Simulation summary

| crystal | case | method | remark | result |
|---|---|---|---|---|
| freestanding (100)-oriented antipolar Pbca Hf0.5Zr0.5O2 thin film with a thickness of 6 cation layers | cations ordered in alternating Hf and Zr planes, 4 H2O added to each face of the 27 Å² surface cell, Miller indices for a 10.0 × 5.2 × 5.1 Å cell | one-shot HSE06 on r2SCAN+rVV10 orbitals and geometries | the same calculation in r2SCAN+rVV10 missed its lab check | surface formation energy (mean of both faces, relative to the crystal and free H2O at 0 K) -0.63 J m⁻²; total-energy change on adsorption per H2O added to the pristine slab (negative if stabilizing) -1.026 eV |
| a free-standing (010) film of 6 cation layers cut from monoclinic (P21/c) ZrO2 | at +3% biaxial strain, bare | PBEsol on r2SCAN+rVV10 geometries | not checked against measurements | surface formation energy (mean of both faces, relative to the equally strained crystal) 1.65 J m⁻²; total energy referenced to the zero-strain bulk monoclinic phase (space group P21/c) 540.5 meV per cation; energy of the equally strained parent crystal relative to the unstrained bulk monoclinic (P21/c) phase 54.0 meV per cation; absolute vacuum-level difference between the two surfaces 0.00 eV |
| m-HfO2 (-111) slab in vacuum (P21/c, 3 cation layers) | before adsorption | PBEsol on r2SCAN+rVV10 geometries | not checked against measurements | surface formation energy (mean of both faces) 1.18 J m⁻²; ΔE vs. bulk monoclinic (P21/c) 534.9 meV per cation; absolute vacuum-level difference between the two surfaces 0.00 eV |